{"formula": "clean Cu(111) surface", "case": "H2 adsorbed on a full inhibitor layer of iodoethane (bound by EtI → C2H5* + I*; 2.7 per nm²), supercell area of 1.48 nm²", "xc": "transition-state theory on optB88-vdW//r²SCAN+rVV10", "remark": "r2SCAN+rVV10 missed its lab check on layers' densities and losses", "log10 of the first-order rate constant for molecular desorption in s⁻¹ at 150 °C": 12.1, "log10 of the first-order rate constant for molecular desorption in s⁻¹ at 250 °C": 12.0, "log10 of the first-order rate constant for molecular desorption in s⁻¹ at 350 °C": 12.0, "log10 of the first-order rate constant for molecular desorption in s⁻¹ at 450 °C": 11.9}
{"formula": "hydrogenated amorphous silicon carbon nitride (SiCN:H) with 21 at.% H (model composition Si46N32C26H28)", "case": "reaction Si-H + H2O → Si-OH + H2 of one molecule with one Si-H bond, reaction at Si having 1 Si–H, 1 Si–N and 2 Si–C bonds, cleaving a representative 1.48 Å bond to H that is coordinated to 1 Si", "xc": "rev-vdW-DF2 on r²SCAN+rVV10 geometries", "remark": "barely checked against measurements; the glass is a bond-switching model; this glass's gap and easiest reactions may be those of defects; probably about 0.2 eV too low, to judge by coupled cluster on molecules", "ΔE‡ (relative to the separated gas molecule and glass) [eV]": 1.27, "transition-state energy above the molecule's lowest state beside the bond [eV]": 1.73}
{"formula": "[In(C3H4N2)(OH)(H2O)4]²⁺ in aqueous solution", "case": "octahedral, singlet, ligand bound by 1 ring N, protonated at ring N; ligand, in any protonation state: pyrazole", "xc": "ωB97M-V/SMD//B3LYP-D4 with no outer waters", "q_IAO(In) [e]": 1.64, "intrinsic atomic orbital charge on the pyrazole ligand [e]": 0.26, "⟨q_IAO⟩ of the H₂O ligands [e]": 0.18, "hydroxo ligand charge q(OH) from IAO population analysis [e]": -0.61, "q_IAO(most positive H) [e]": 0.444}
{"formula": "Pt3Nb", "sg": "Pmmn", "case": "r2SCAN cell and atomic positions, with b > c > a", "xc": "hybrid DFT (HSE06)", "G/A (ballistic) across (001) [×10¹⁵ S/m²]": 0.279, "G/A (ballistic) across (100) [×10¹⁵ S/m²]": 0.536, "G/A (ballistic) across (010) [×10¹⁵ S/m²]": 0.551, "G/A (ballistic) across (110) [×10¹⁵ S/m²]": 0.525, "G/A (ballistic) across (101) [×10¹⁵ S/m²]": 0.447, "G/A (ballistic) across (011) [×10¹⁵ S/m²]": 0.436}
{"formula": "3C-SiC", "sg": "F-43m", "case": "Hf on C's site, in the growth that favours it most, with chemical potentials relative to the elements of -1.65 eV for Hf and -0.52 eV for C", "xc": "r²SCAN with HSE06 band edges", "remark": "not converged with the cell's size; the defect may not keep this charge in a larger cell; not checked against measurements", "E_f(q = -1, E_F = E_VBM) [eV]": 13.55}
{"formula": "amorphous AlF3", "case": "reaction Al* + 3 F* + 3 HI(g) → Al vacancy + AlI3(g) + 3 HF(g) at a top Al atom (originally bonded to 5 F), 1.39 nm² cell", "xc": "RPBE//r²SCAN+rVV10", "remark": "r2SCAN+rVV10 missed its lab check on which materials etch; one site of one small amorphous model", "overall reaction energy per removed atom [eV]": 3.25}
{"formula": "regular Zr–O bond near the interface between amorphous SiO2 and amorphous ZrO2 on top of it", "case": "2.1 Å into the amorphous ZrO2 from interface 1, total charge 0, reaction: Zr-O + H2O → Zr-OH + H-O", "xc": "DFT (r2SCAN)", "remark": "one path at one site in one model; the bonds that change differ from those named; an end point may not be fully relaxed; may include a change elsewhere in the stack; the path dips below its end; not checked against measurements", "energy difference between final and initial states, E_f − E_i [eV]": 1.26}
{"formula": "SiO2 on Si(001) under 1.5% biaxial tension", "case": "Si atom (bonded to 1 H at 1.60 Å and 3 Si at 2.35 to 2.36 Å; bonded to the added H; 8.5 Å into the Si from the interface) at interstitial H (charge +1; 8.2 Å into the Si from the interface) in a stack", "xc": "hybrid DFT (HSE06)", "remark": "one small model of the interface", "q_Si (IAO, ground state) [e]": 0.23}